oxygen vacancy near the interface between Al2O3 and As-terminated GaAs(001), 2.5 Å into the amorphous Al2O3 from interface 1, the upper As-terminated (001) face of GaAs against Al2O3, at a site bonded to 3 Al / HSE (remark: one site in one model; one charge is only metastable; a lower structure may be missing; this method missed its lab check; includes rebonding) / Franck–Condon (vertical) charge transition level, +2 → +1, above the GaAs valence band edge 1.17 eV / E(q = +1, geometry of q = +2) − E(q = +1, relaxed geometry) 1.48 eV / ΔQ between the relaxed geometries of charge states +2 and +1 6.8 amu^½ Å